Computed values

Within transition-state theory on RPBE with PBEsol's prefactor, a lone Rh adatom at a B-type step edge on the Rh(111) surface (remark: the same calculation in r2SCAN+rVV10 missed its lab check on barriers) is found to have a hopping rate per path for step descent at 25 °C of 14000 s⁻¹, a hopping rate per path for step descent at 100 °C of 580000 s⁻¹, a hopping rate per path for step descent at 250 °C of 4.2e+07 s⁻¹ and a hopping rate per path for step descent at 400 °C of 4.5e+08 s⁻¹.
an isolated Mo adatom at the B-type step (triangular microfacet) on Ru(0001) was studied in transition-state theory on PBEsol (remark: the same calculation in r2SCAN+rVV10 missed its lab check on barriers), where its hopping rate per path for step descent at 25 °C equals 3.8e-05 s⁻¹, its hopping rate per path for step descent at 100 °C equals 0.094 s⁻¹, its hopping rate per path for step descent at 250 °C equals 690 s⁻¹ and its hopping rate per path for step descent at 400 °C equals 96000 s⁻¹.
a single Cu adatom at an A-type step on Cu(111) with Ag in every other edge site was studied in transition-state theory on PBEsol with r²SCAN+rVV10's prefactor (remark: the same calculation in r2SCAN+rVV10 missed its lab check on barriers; the added element's arrangement is assumed), where its hopping rate per path for step descent at 25 °C equals 0.12 s⁻¹, its hopping rate per path for step descent at 100 °C equals 58 s⁻¹, its hopping rate per path for step descent at 250 °C equals 66000 s⁻¹ and its hopping rate per path for step descent at 400 °C equals 3.3e+06 s⁻¹.
a single Rh adatom at a close-packed step of Mo(110) was studied in transition-state theory on PBEsol with r²SCAN+rVV10's prefactor (remark: the same calculation in r2SCAN+rVV10 missed its lab check on barriers), where its hopping rate per path for step descent at 25 °C equals 2.5e-08 s⁻¹, its hopping rate per path for step descent at 100 °C equals 0.00024 s⁻¹, its hopping rate per path for step descent at 250 °C equals 8.7 s⁻¹ and its hopping rate per path for step descent at 400 °C equals 2900 s⁻¹.
Within transition-state theory on RPBE with r²SCAN+rVV10's prefactor, a single Ir adatom at an A-type step on Ir(111) with In in every other edge site (remark: the same calculation in r2SCAN+rVV10 missed its lab check on barriers; the adatom is metastable, as it's lower once it enters or rearranges the surface; the added element's arrangement is assumed) is found to have a hopping rate per path for step descent at 25 °C of 0.00038 s⁻¹, a hopping rate per path for step descent at 100 °C of 0.54 s⁻¹, a hopping rate per path for step descent at 250 °C of 2100 s⁻¹ and a hopping rate per path for step descent at 400 °C of 210000 s⁻¹.